First-principles data

Ge1 O8 Si1 Sn2 (space group #35), biaxial ε∥ = +1.5%, (010) plane by PBEsol -> mean atomic volume 10.6 A^3/atom
Co1 Li1 O1 Se1 (space group #160), P = 3 GPa by PBEsol -> calculated Eg 0.43 eV